Calculated properties

aqueous half-reaction [SnCl(H2O)5]³⁺ + 2 e⁻ ⇌ [SnCl(H2O)3]⁺ + 2 H2O
functional: PBE0-D3(BJ)/SMD//B3LYP-D4 with no outer waters and a literature proton hydration energy
remark: the same calculation in ωB97M-V/SMD missed its lab check; the method's mean absolute error on like measurements is 0.38 V
standard reduction potential vs. SHE: 1.16 V

the aqueous half-reaction [NiF2(H2O)4]⁺ + e⁻ ⇌ [NiF2(H2O)4]
functional: ωB97M-V/SMD//B3LYP-D4 with no outer waters and a literature proton hydration energy
remark: this method missed its lab check; the method's mean absolute error on like measurements is 0.49 V
standard reduction potential vs. SHE: 2.55 V